First-principles data

According to DFT-LDA, the (11-20) surface of Zn2SSe (P3m1) (5.8 Å film) has an ionization potential of 6.1 eV.